Q: What does r²SCAN give for (111) cleavage through a layer of interstitial B in cubic cobalt disilicide (space group Fm-3m) (fluorite-type structure, 2.05 B per nm² or 1 per 4 primitive cells of the plane, neutral cell, cut between atomic planes 1.53 Å apart, with Si outermost on both sides) (remark: not checked against measurements; may depend on the slab's thickness)?
A: The E_seg per B atom (bulk → relaxed cleavage surface, negative values weaken cohesion) is -1.45 eV, the relative change in relaxed work of separation with respect to the pure crystal is -14.2 % and the relaxed work of separation W_sep (both surfaces combined) is 2.88 J/m².